With r²SCAN, we obtain for Ti3V3Ir2 intermetallic [Pmm2] a calculated SOC-corrected band gap of 0.00 eV.
With r2SCAN+rVV10, we obtain for Sr3La2PuTe6 [C2/m] a calculated SOC-corrected band gap of 0.00 eV.
With r²SCAN, we obtain for calcium iridium platinum silicide (Ca2Ir3PtSi4) [P-4m2] a calculated SOC-corrected band gap of 0.00 eV.
With r2SCAN+rVV10, we obtain for lanthanum aluminum antimonide (La2AlSb4) [P-4m2] a calculated SOC-corrected band gap of 0.00 eV.
Calculations on MnPa2SeS4 [C2/m] with r²SCAN yield a calculated SOC-corrected band gap of 0.00 eV.
As measured, Y6Si2.5S14 (alloy, hexagonal, P63) has a band gap of 2.4 eV. With HSE06, we obtain for S28 Si5 Y12 [P1] a calculated SOC-corrected band gap of 2.68 eV.
With r²SCAN, we obtain for Y2CoPt3Ga4 intermetallic [P-4m2] a calculated SOC-corrected band gap of 0.00 eV.
Calculations on barium gold zinc antimonide (Ba3Au2Zn2Sb4) [P-3m1] with HSE06 yield a calculated SOC-corrected band gap of 0.00 eV.
With r²SCAN, we obtain for Ta5Cr4Mn intermetallic [P4/mmm] a calculated SOC-corrected band gap of 0.00 eV.
With r²SCAN, we obtain for gold indium silicide (Au12In5Si2) [C2/m] a calculated SOC-corrected band gap of 0.00 eV.
Calculations on CrPd9Bi2 intermetallic [P4/mmm] with r²SCAN yield a calculated SOC-corrected band gap of 0.00 eV.
With r²SCAN, we obtain for Pd8SnTe2 [Cm] a calculated SOC-corrected band gap of 0.00 eV.
Calculations on CuAu3Ga intermetallic [P-1] with r²SCAN yield a calculated SOC-corrected band gap of 0.00 eV.
With r2SCAN+rVV10, we obtain for BaCuCmTe3 [Cmcm] a calculated SOC-corrected band gap of 0.56 eV.
Calculations on sodium samarium thulium telluride (Na4SmTm3Te8) [R-3m] with HSE06 (remark: 4f levels left out) yield a calculated SOC-corrected band gap of 1.47 eV.
Calculations on La3Y3Au4 intermetallic [Amm2] with r²SCAN yield a calculated SOC-corrected band gap of 0.00 eV.